Computed values

When gaseous OsMe2 (name: dimethylosmium) is calculated with binary-encounter-Bethe (BEB) theory on G0W0 levels//ωB97X-D3(BJ) (remark: not checked against measurements), the ⟨σ_ion v⟩ for Maxwellian electrons at kT_e = 2 eV is 1.3e-15 m³/s, the ⟨σ_ion v⟩ for Maxwellian electrons at kT_e = 3 eV is 6.8e-15 m³/s, the ⟨σ_ion v⟩ for Maxwellian electrons at kT_e = 5 eV is 3.2e-14 m³/s and the ⟨σ_ion v⟩ for Maxwellian electrons at kT_e = 10 eV is 1.3e-13 m³/s.
We ran binary-encounter-Bethe (BEB) theory on Hartree-Fock orbitals with an ωB97M-V threshold on gaseous SePh2 (name: diphenylselenium) (remark: not checked against measurements) and found that its ⟨σ_ion v⟩ for Maxwellian electrons at kT_e = 2 eV is 1.4e-15 m³/s, its ⟨σ_ion v⟩ for Maxwellian electrons at kT_e = 3 eV is 8.7e-15 m³/s, its ⟨σ_ion v⟩ for Maxwellian electrons at kT_e = 5 eV is 4.7e-14 m³/s and its ⟨σ_ion v⟩ for Maxwellian electrons at kT_e = 10 eV is 2.2e-13 m³/s.
We ran binary-encounter-Bethe (BEB) theory on G0W0 levels//ωB97X-D3(BJ) on gaseous GaH2(OiPr) (name: dihydrido(isopropoxo)gallium) (remark: not checked against measurements) and found that its ⟨σ_ion v⟩ for Maxwellian electrons at kT_e = 2 eV is 2.5e-16 m³/s, its ⟨σ_ion v⟩ for Maxwellian electrons at kT_e = 3 eV is 2.4e-15 m³/s, its ⟨σ_ion v⟩ for Maxwellian electrons at kT_e = 5 eV is 1.7e-14 m³/s and its ⟨σ_ion v⟩ for Maxwellian electrons at kT_e = 10 eV is 9.4e-14 m³/s.
We ran binary-encounter-Bethe (BEB) theory on G0W0 levels//ωB97X-D3(BJ) on gaseous HfCl2(NH2)2 (name: diamidodichlorohafnium) (remark: not checked against measurements) and found that its ⟨σ_ion v⟩ for Maxwellian electrons at kT_e = 2 eV is 3.9e-16 m³/s, its ⟨σ_ion v⟩ for Maxwellian electrons at kT_e = 3 eV is 3.5e-15 m³/s, its ⟨σ_ion v⟩ for Maxwellian electrons at kT_e = 5 eV is 2.4e-14 m³/s and its ⟨σ_ion v⟩ for Maxwellian electrons at kT_e = 10 eV is 1.2e-13 m³/s.